formula; symmetry; functional; remark; computed Eg [eV]
thallium magnesium fluoride (TlMgF3); R-3m, #166; r²SCAN; -; 5.2
Zn3Ge5Te9; P3m1, #156; r2SCAN+rVV10; -; 0.0
Sn5Zn12Si7N24; P1, #1; HSE06; -; 3.2
AlZnPS; Pmn21, #31; HSE06; -; 3.2
MgBa2Ge2O7; P-421m, #113; HSE06; -; 5.6
Sc2CdSe4; Fd-3m, #227; DD-RSH-CAM with spin-orbit coupling; -; 1.6
Al4Ga2O9; P-3c1, #165; HSE06; -; 6.7
scheelite-type neodymium tantalate; -; GW (G0W0 from r2SCAN); 4f levels left out; 7.0